* rhombohedral CoPt2Ni2 in R3m, neutral vacancy on the Co sublattice (V_Co), 35-atom cell: DFT (r2SCAN) mean outward relaxation of the nearest neighbours around the defect 0.000 angstrom, largest displacement magnitude among host-lattice atoms 0.089 angstrom
* double perovskite Ba2CdWO6 in Fm-3m, Hg-on-Cd substitution (Hg_Cd), 1 in 4: TM (remark: doubtful: it includes the strain energy of another functional's geometry) substitution energy 2.27 eV